First-principles data

Task: estimate the DFT-HSE06 result for CsLaSTe (space group R3m).
Answer: computed widest gap near the Fermi level 2.328 eV and computed gap between filled and empty levels 2.328 eV

Q: What does DFT-PBEsol give for Mg₃Al₂Cd₁₆Te₂₁ (space group Cm) (distant pair)?
A: The computed widest gap near the Fermi level is 0.476 eV and the computed gap between filled and empty levels is 0.000 eV.

Task: estimate the DFT-HSE06 result for Na_Si in SiN₂ (space group Pa3̄) (substitution level 1/16).
Answer: computed widest gap near the Fermi level 5.854 eV and computed gap between filled and empty levels 0.000 eV

Q: What does DFT-HSE06 give for a neutral Cl vacancy in MgInCl3 (space group Pm-3m) (40-atom cell)?
A: The computed widest gap near the Fermi level is 3.375 eV and the computed gap between filled and empty levels is 0.000 eV.

Q: What does DFT-HSE06 give for neutral V_N in TaN (space group I4₁md) (36 atoms per supercell)?
A: The computed widest gap near the Fermi level is 0.213 eV, the computed gap between filled and empty levels is 0.213 eV, the net spin moment of the cell is 1 μB and the largest spin moment on one atom is 0.125 μB.
Measurements on undoped TaN (ε, hexagonal B35) find a band gap of 0 eV (a metal, no gap).

Q: What does PBEsol+U give for Sr₃ScCrO₆ (space group R3̄c) (remark: not the ground state)?
A: The computed widest gap near the Fermi level is 2.702 eV and the computed gap between filled and empty levels is 2.702 eV.

Q: What does HSE12s+SOC give for Cd₆HgSe₇ (space group R3m)?
A: The computed widest gap near the Fermi level is 0.983 eV and the computed gap between filled and empty levels is 0.983 eV.

Q: What does DFT-r2SCAN give for neutral V_Zr in ZrNbO₄ (space group C2/m) (36 atoms per supercell)?
A: The computed widest gap near the Fermi level is 2.838 eV and the computed gap between filled and empty levels is 0.833 eV.

Task: estimate the optB88-vdW result for P_N (next to 1 Mg, 2 Sc and 1 Sn) in MgScSnN₃ (space group Cc) (substitution level 1/24).
Answer: computed widest gap near the Fermi level 1.944 eV and computed gap between filled and empty levels 1.944 eV

Task: estimate the DFT-HSE06 result for Cu_Sn in PbSnS₂ (space group R3̄m) (substitution level 1/8).
Answer: computed widest gap near the Fermi level 0.461 eV and computed gap between filled and empty levels 0.000 eV
When undoped PbSnS2 (Pnma) is measured, the optical gap is 1.05 eV.

Task: estimate the DFT-HSE06 result for Ba2AgCuTe2F2 (space group P-4m2).
Answer: computed widest gap near the Fermi level 2.385 eV and computed gap between filled and empty levels 2.385 eV

Q: What does DD-RSH-CAM give for Ru_Cu in CuBC₄N₄ (space group P4̄3m) (substitution level 1/4)?
A: The computed widest gap near the Fermi level is 4.951 eV, the computed gap between filled and empty levels is 4.951 eV, the net spin moment of the cell is 3 μB and the largest spin moment on one atom is 2.090 μB.